Task: estimate the HSE06 result for the (Al_Si + C_Si) complex in beta-Si3N4 (P6_3/m) (charge 0, spin 1/2, about C1 symmetry, nucleus: Si with 4 N at 1.72 to 1.74 Å, 1.72 Å from the atom with the most spin, the higher in isotropic coupling's size of 2 such) (remark: the isotropic part lacks core polarization).
Answer: principal ²⁹Si hyperfine value (smallest in size) 30.1 MHz, principal ²⁹Si hyperfine value (middle in size) 31.1 MHz and principal ²⁹Si hyperfine value (largest in size) 32.5 MHz